Computed values

The etch step (*O)Si(CH3)3 + HF(g) + MeOH(g) → (*O)SiF(CH3)2 + CH3OH(g) + CH4(g) (HF replacing CH3, with MeOH as the proton's relay) on α-cristobalite SiO2(101) with 2.4 OSiMe3 and 2.4 OH per nm² (1.63 nm² cell) was studied in ωB97M-V//r2SCAN+rVV10 with a CCSD(T) cluster correction (remark: not checked against measurements; a better way to the gas may need less), where its desorption energy of both gaseous products equals 0.93 eV.
the second transition state in the aqueous oxidation of the Si-H bond of Si(GeH3)3-H (a cluster model of SiGe) by ClO⁻ (3 further explicit waters, etchant at 1 mol/L, multistep oxidation; at this point: H-O forms, Si-H breaks and O-Cl breaks) was studied in ωB97M-V/SMD//B3LYP-D4, where its Si-H Wiberg bond order (bond to the leaving group) equals 0.65, its intrinsic atomic orbital charge on the central Si equals 0.48 e and its intrinsic atomic orbital charge on the leaving H equals -0.09 e.
The (Be_In–P_In) defect complex in cubic InP in F-43m, no. 216 (charge -1, atom: P with 3 In at 2.49 to 2.51 Å and 1 P at 2.85 Å, 2.9 Å from the defect) was studied in HSE06 ΔSCF on r2SCAN geometries (remark: such values missed their lab check, which had only other elements; one k-point can split like atoms by about 0.3 eV), where its core-level P 2p binding-energy shift (relative to the perfect crystal) equals -1.06 eV.
Bi replacing Al in rhombohedral AlF<sub>3</sub> was studied in DFT (r2SCAN), where its distance from the Bi atom to its nearest neighbour, F (charge -2) equals 2.18 Å and its displacement of the Bi atom from the lattice site (charge -2) equals 0.83 Å.
Within rev-vdW-DF2, the reaction Ir(EtCp)(CO)2* → Ir(EtCp)(CO)* + CO* on Ir(111) precovered with 5.6 NH per nm² (in-plane cell area 1.61 nm²) (remark: the layer has a lower arrangement that the search missed; the barrier may be too high, as the path starts above the reactants' lowest state; the layer rearranges into a higher form than its reference, and a lower one may exist; the search may have missed a lower arrangement of the layer) is found to have a Ir-C distance in the transition state (breaking bond) of 3.01 Å, a magnitude of the transition state's imaginary frequency (rigid slab) of 40 cm-1, a net Bader charge on the adsorbate in the transition state of -0.55 e and a zero-point correction to the forward barrier of -0.02 eV.
an O vacancy near the interface of amorphous HfO2 on amorphous InGaZnO4 (2.0 Å into the amorphous InGaZnO4 from interface 2) was studied in hybrid DFT (HSE06) (remark: one site in one model; shallow levels aren't counted; a nearby site is lower; a lower state of another sort isn't counted; a lower structure may be missing), where its stable charge across the gap of amorphous InGaZnO4 equals 2 e.
C on O's site with added H near the interface of amorphous Al2O3 on β-Ga2O3(-201) (β-Ga2O3, d = 3.4 Å from interface 1) was studied in DFT (r2SCAN) (remark: one site in one model; not checked against measurements), where its binding energy (positive if bound) relative to a free H atom (charge +2 before and after) equals 2.85 eV, its binding energy (positive if bound) relative to a free H atom (charge +1 before and after) equals 3.59 eV, its binding energy (positive if bound) relative to a free H atom (charge 0 before and after) equals 3.97 eV, its binding energy (positive if bound) relative to a free H atom (charge -1 before and after) equals 4.10 eV and its binding energy (positive if bound) relative to a free H atom (Fermi level at the CBM of β-Ga2O3) equals 4.10 eV.
Within hybrid DFT (HSE06), the (Cd_Ga–V_Ga) defect complex in wurtzite GaN in P63mc, no. 186 (total magnetic moment 2 μB for q = +2 and 1 μB for q = +1) (remark: the same atoms are lower as another defect) is found to have a transition level above valence band (+2/+1) of 0.51 eV and a transition level below conduction band (+2/+1) of 2.70 eV.